Computed values

With SevenNet-0 (machine-learned potential), we obtain for SrNbO3 [Pm-3m, cubic] (in the unit cell of SrTiO3) a lowest optical-branch frequency at the BZ center (negative for an imaginary mode) of 128.5 cm-1. With HSE06 hybrid DFT, we obtain for NdSe (neodymium monoselenide) [Fm-3m, cubic] (in the unit cell of NdTe) a net magnetization of 1.86 μB/atom. With MACE-MPA-0 (machine-learned potential), we obtain for CoNi7Al8 [Pmmm] (+1% biaxial strain in the (001) plane) an energy relative to the unstrained structure of 1.321 meV per atom and a mean in-plane stress (negative in compression) of 1.785 GPa. With DFT (PBEsol), we obtain for FeCoB2 [P2_1/m, monoclinic] a largest local magnetic moment (spin contribution) of 0.818 Bohr magnetons. With PET-OMat-S (machine-learned potential), we obtain for TaW [Cmmm, orthorhombic] ((001) plane strained biaxially by +1.2%) a lowest optical-branch frequency at the BZ center (negative for an imaginary mode) of 134.1 cm-1. Calculations on MgZnSSe [P4/mmm] with r2SCAN meta-GGA yield a formation energy from the elements of -1.07 eV atom⁻¹. Calculations on TiMo3S8 [P-6m2, hexagonal] ((0001) plane strained biaxially by -1%) with rev-vdW-DF2 (remark: doubtful: the average over energy may be far from the value at the Fermi level itself, and can even change the other way) yield a near-Fermi-level density of states (DOS, window half-width ≈ 0.4 eV) of 0.134 states/eV per atom. Calculations on ilmenite cadmium metatitanate with DFT (PBE) yield a lowest optical-branch frequency at the BZ center (negative for an imaginary mode) of 104.9 cm-1, an average high-frequency dielectric constant of 5.698, a n_avg (long-wavelength limit, mean over directions) of 2.387 and a Δn (ne − no) of -0.165.